According to B3LYP-D4/C-PCM, the breaking of the Ge-Si bond in a cluster model of SiGe, GeH(SiH3)(OH)-SiH3, on reaction with HF in the aqueous phase (plus 3 explicit H2O, etchant conc. 1 M, proceeding associatively) (remark: this method missed its lab check; ωB97M-V's barriers for Ge and SiGe are far above those from measured etch rates) has a G(top) − G(bottom) at 25 °C for the two points that set the ωB97M-V barrier of 162.7 kJ/mol. At the r2SCAN level, an O atom (bonded to 2 In and 1 Ga; 3.24 Å from the defect) at interstitial H (charge -1; as H on metal; nearest metals Ga at 1.8 Å, Zn at 1.9 Å, In at 2.0 Å, Ga at 3.3 Å and Zn at 3.7 Å) in amorphous In-Ga-Zn oxide (In:Ga:Zn = 2:2:1) (remark: such values missed their lab check; a learned potential made the glass; usually not the lowest form at this charge) shows a ¹⁷O NMR quadrupolar coupling parameter C_Q of 4.90 MHz and an asymmetry ηQ of the quadrupole coupling tensor of 0.42. According to B2GP-PLYP-D3(BJ)//ωB97X-D3(BJ), gas-phase negative ion formation via e⁻ + SiHFCl → SiHF⁻ + Cl (remark: not checked against measurements) has a 0 K thermochemical threshold energy of 2.72 eV. At the r2SCAN+rVV10 level, the reaction WCl5 → WCl4* + Cl* on pristine (100) surface of TiN (1.16 nm² supercell) shows a Bader atomic charge of the Ti atom taking part in the reaction, at the transition state of 1.77 e, a Bader atomic charge of the W atom taking part in the reaction, at the transition state of 1.49 e and a Bader atomic charge of the Cl atom taking part in the reaction, at the transition state of -0.67 e. According to HSE06 on r2SCAN geometries, a recoiling N atom in AlN in P63mc (WZ, PKA coordinated by 4 Al, 192 atoms, 0 K, [-1 0.57 0.43 0.55] recoil, 33° to a PKA→bonded neighbor vector, impact parameter b = 1.0 Å for Al 1.6 Å downrange, single run, E_PKA = 20.6 eV) (remark: not checked against measurements) has a maximum potential energy along the trajectory relative to the perfect crystal of 17.43 eV. According to rev-vdW-DF2//r2SCAN+rVV10, the reaction HfCp(NMe2)3 → C11H22HfN3* + H* (by C-H scission; HfCp(NMe2)3 = (cyclopentadienyl)tris(dimethylamido)hafnium) at a full inhibitor layer of aniline (bound by aniline → C6H6N* + ½ H2; 2.0 per nm²) on clean W(110) (1.48 nm² supercell) (remark: not checked against measurements; its electronic state is in doubt) has a barrier height measured from the adsorbed state of 0.68 eV. At the r2SCAN+rVV10 level, Yb-doped tetragonal (P42/nmc) ZrO2 with Yb on 18.8% of cation sites and compensating vacancies on 4.69% of O sites (σ = 0, single SQS configuration, Zr26Yb6O61) (remark: nearer to cubic than to tetragonal) shows a crystal density of 6.746 g cm⁻³ and an effective polar phonon wavenumber of 248 cm⁻¹. According to r2SCAN ΔSCF on r2SCAN+rVV10 geometries, an O atom (bonded to Ru, and to Zn of the surface) of intact adsorbed RuO4 on clean amorphous InGaZnO4 surface (surface coverage 0.86 nm⁻²) (remark: not checked against measurements; one small patch, and a learned potential made the glass; less sure, as electrons probably drifted into a level that the hole pulls down) has a ΔEB(O 1s) relative to Ru-bonded O in RuO4 gas of -2.48 eV and an O 1s final-state shift (screening part only) vs. Ru-bonded O in RuO4(g) of -2.54 eV. According to ωB97M-V//ωB97X-D3(BJ), gaseous SiF2(acac) (name: (acetylacetonato)difluorosilicon) (remark: not checked against measurements) has an adiabatic ionization potential of 6.21 eV. According to ωB97X-D3(BJ), gaseous PdOCl⁻ (triplet, anion of: chlorooxopalladium) has an ω_harm (mode 1 of 4, numbered by increasing wavenumber) of 109 cm⁻¹, an ω_harm (mode 2 of 4, numbered by increasing wavenumber) of 109 cm⁻¹, an ω_harm (mode 3 of 4, numbered by increasing wavenumber) of 304 cm⁻¹ and an ω_harm (mode 4 of 4, numbered by increasing wavenumber) of 753 cm⁻¹. At the r2SCAN+rVV10 level, Li and Al co-doped wurtzite ZnO (25% and 25% of cation sites, respectively) (zero stress, one Zn24Li12Al12O48 special quasirandom structure (SQS), single-domain) shows a piezoelectric tensor component e33 at fixed internal coordinates of -0.42 C m⁻², an e33 (internal-strain contribution) of 1.77 C m⁻² and a C33 (clamped-ion) of 323 GPa. At the r2SCAN+rVV10//rev-vdW-DF2 level, the reaction Ti(N(CH3)2)2(Cp)* → Ti(N(CH3)2)2* + (Cp)* on Al-terminated γ-TiAl(110) (remark: this method puts whole depositions too far uphill; the energy of spin polarization is rev-vdW-DF2's; the slab's lower magnetic state isn't used) shows an energy of reaction with all species adsorbed separately of 0.72 eV. At the r2SCAN with HSE06 band edges level, substitutional rhodium on the lanthanum site (Rh_{La}) in hexagonal La2O3 in P-3m1 (best-case growth conditions for incorporation, μ_Rh = 0 eV and μ_La = -6.43 eV with the elemental standard states as zero) (remark: not checked against measurements) shows a defect formation energy at the valence band maximum (q = -1) of 4.42 eV, a defect formation energy at the valence band maximum (q = -2) of 7.33 eV, a defect formation energy at the valence band maximum (q = -3) of 11.57 eV, a defect formation energy at the valence band maximum (q = -4) of 15.60 eV and a defect formation energy at mid-gap of 1.78 eV. According to r2SCAN+rVV10, single Pt atom on free-standing pristine h-BN monolayer (as adsorbed) has a net Bader charge of Pt of -0.10 e, a Hirshfeld-partitioned spin magnetization on Pt of 0.00 μ_B, a total magnetic moment of 0 μ_B and a shortest platinum–nitrogen distance of 2.00 angstrom. According to optB88-vdW//r2SCAN+rVV10, the reaction Mo(PhEt)2 → C16H19Mo* + H* (by C-H scission; Mo(PhEt)2 = bis(ethylbenzene)molybdenum) at a full inhibitor layer of trimethoxy(propyl)silane (bound by Si(nPr)(OMe)3 → SiC5H13O2* + CH2O* + ½ H2; 2.0 per nm²) on bare Mo(110) (1.54 nm² cell) (remark: not checked against measurements) has an energy of the adsorbed products relative to the separated reactants of -0.70 eV. At the rev-vdW-DF2//r2SCAN+rVV10 level, the etch step (*N)2(*NH)SiH + H2O(g) → (*N)2SiH(OH)···*NH2 (H2O adding across the Si-N back bond (to *NH)) on β-Si3N4(0001) with 6.0 NH2 and 6.0 NH per nm² (1.50 nm² cell) (remark: r2SCAN+rVV10 missed its lab check on barriers) shows a barrier height ΔE‡ above the adsorbed pre-reaction complex of 1.49 eV, a transition-state energy relative to the separated reactants of 1.10 eV and a reverse activation energy of 0.63 eV. According to r2SCAN+rVV10//rev-vdW-DF2, CH2CHCHCHO* on Ru(0001) (remark: the same calculation in rev-vdW-DF2 missed its lab check) has a reaction energy to form it from the gases CH4, H2O and H2 of 3.06 eV. According to r2SCAN, SiO2 in P3121 (α-quartz structure, in shear on (0001) along [-12-10], other stresses relaxed) (remark: this method missed its lab check; the functionals may not fail in the same way; the indices depend on the axes' setting, which may be turned 180° about c from the usual one; in r2SCAN an instability sets in before the peak) has an ideal-strength-to-shear-modulus ratio of 0.148. According to HSE06, the boron interstitial (B_{i}) in In4AsP3 in P-43m (chemically ordered alloy) (remark: a charge may not be stable; a lower state may be missing; this method missed its lab check) has a max. stable charge state q of 3 e. According to RPBE + dilute-defect thermodynamics, a silicon-on-molybdenum antisite defect (Si_{Mo}) in MoSi2 in I4/mmm (remark: not checked against measurements; may not be converged with the cell's size) has a low-temperature effective formation energy at exact stoichiometry of 3.73 eV. According to r2SCAN+rVV10//rev-vdW-DF2, the reaction SiI2N(C(CH3)(NCH(CH3)2))(CH(CH3)2)* → iPr-amd* + SiI2* on Ni/Si-terminated NiSi(111) (iPr-amd: N,N'-diisopropylacetamidinate) (remark: the same calculation in rev-vdW-DF2 missed its lab check; close to its periodic image, so may depend on the cell's size; further bonds break past the saddle) has an energy barrier for the surface reaction from the adsorbed initial state of 0.99 eV. According to r2SCAN+rVV10, an inhibitor layer of aniline (bound by aniline + OH* → C6H6N* + H2O) on a-Al2O3 slab with 7.2 surface OH per nm² (1.11 nm² supercell) (remark: this method missed its lab check on layers' densities and losses; one patch of a glass that a learned potential made; the full layer is unfavourable at 200 °C and 100 Pa; the slab has a lower form) has a coverage-dependent reaction energy per added molecule (3.6 to 4.5 molecules per nm²) of 0.59 eV and a coverage-dependent reaction energy per added molecule (4.5 to 5.4 molecules per nm²) of 1.94 eV. According to transition-state theory on RPBE//r2SCAN+rVV10, the reaction C (second layer) + Ge (top layer) → C (top layer) + Ge (second layer) (direct exchange between the top two layers; the two bonded atoms swap places directly, with no adatom or vacancy to help) on otherwise bare Si(001)-2×1 surface with a full top layer of Ge atoms (2.36 nm² surface cell) (remark: not checked against measurements) has a log10 of the rate constant in s⁻¹ at 400 °C of -2.8, a log10 of the rate constant in s⁻¹ at 600 °C of 1.0, a log10 of the rate constant in s⁻¹ at 800 °C of 3.4 and a log10 of the rate constant in s⁻¹ at 1000 °C of 5.0. According to scalar-relativistic CCSD(T), an isolated neutral Cd–Lu atom pair (lowest-energy state found, separate α and β spatial orbitals) (remark: unlike r2SCAN's) has a net number of unpaired spins at a separation of 2 Å of 1. At the transition-state theory on r2SCAN-D4//PBE0-D3(BJ) level, the gas-phase reaction Ga(OtBu)3 + NH3 → Ga(NH2)(OtBu)2 + tBuOH (remark: not checked against measurements; the saddle lies below the separated products; the reactants first form a complex; the barrier from the reactants' complex may be much higher) shows a base-10 logarithm of the per-molecule reaction rate in s⁻¹ at 200 °C and p(co-reactant) = 100 Pa of 5.5, a base-10 logarithm of the per-molecule reaction rate in s⁻¹ at 300 °C and p(co-reactant) = 100 Pa of 4.9 and a base-10 logarithm of the per-molecule reaction rate in s⁻¹ at 400 °C and p(co-reactant) = 100 Pa of 4.6. At the RPBE//rev-vdW-DF2 level, Al(C2H5)3F(ads) → Al(C2H5)2F(ads) + C2H5(ads) on Al3Ta(110) with Al termination shows an energy barrier for the surface reaction from the adsorbed initial state of 0.50 eV. According to CCSD(T)//ωB97X-D3(BJ), the gas-phase dissociative ionization e⁻ + InCl2(OSiH3) → InCl2⁺ + SiH3O + 2 e⁻ (remark: not checked against measurements) has a 0 K thermochemical threshold energy of 11.93 eV. At the HSE06 level, the phosphorus interstitial (P_{i}) in HfZrO4 in Cmmm (remark: a lower state may be missing; a charge may not be stable; the host's gap may be too narrow; this method missed its lab check) shows a transition level (4-/3-) above Ev of 4.80 eV, a transition level (4-/3-) below Ec of 0.52 eV, a transition level (5-/4-) above Ev of 4.88 eV and a transition level (5-/4-) below Ec of 0.43 eV. At the ωB97M-V/SMD//B3LYP-D4 level, the aqueous cleavage of the Ti-N bond of Ti(NH2)3-NHTi(NH2)3 (a cluster model of a nitrogen-rich nitride of Ti) by H3PO4 (3 additional explicit waters, etchant concentration 1 mol/L, via initial coordination of the entering group to the metal) (remark: this method missed its lab check; includes the metal's uptake of water; the metal may hold too few waters; forms with a further bridge, which can be much lower, were left out) shows a reactant-complex free energy at 25 °C, referenced to the free reactants of -378.1 kJ/mol, a free energy at 25 °C of the intermediate with the bond unbroken and a new non-aqua ligand on the metal centre, relative to the isolated reactants of -445.8 kJ/mol and a ΔG(separated reactants → product complex) at 25 °C of -546.3 kJ/mol. At the harmonic transition-state theory on RPBE//rev-vdW-DF2 level, the loss of one F atom from adsorbed Al(CH3)F2 to the Rh(111) surface, leaving Al(CH3)F* and F* (remark: the saddle has no imaginary mode on a rigid slab) shows a 200 °C forward rate constant, log10(k/s⁻¹) of 1.1, a 300 °C forward rate constant, log10(k/s⁻¹) of 3.3, a 400 °C forward rate constant, log10(k/s⁻¹) of 4.8, a log10 kb (s⁻¹ per site, unit coverages) at 300 °C of 11.7 and a log10 of the reaction probability per gas-surface collision at 300 °C of -10.7. At the r2SCAN level, an O atom (bonded to 1 In and 2 Zn at 1.86 to 2.02 Å) in In-Zn-O in the amorphous phase (In:Zn at. ratio 1:1) (defect-free quenched configuration #1) (remark: such values missed their lab check; a learned potential made the glass) shows a ¹⁷O NMR quadrupolar coupling parameter C_Q of 4.14 MHz and an asymmetry ηQ of the quadrupole coupling tensor of 0.62. At the r2SCAN level, F at an interstitial site in amorphous In-Ga-Zn oxide (In:Ga:Zn = 4:1:1 at. ratio) (charge: -1, species: fluoride, F neighbors: In 2.16 Å, In 2.26 Å, In 2.38 Å) (remark: a learned potential made the glass) shows a largest harmonic vibrational wavenumber with only the defect atoms free to move of 382 cm⁻¹ and a net Bader charge of that fluorine atom of -0.81 e.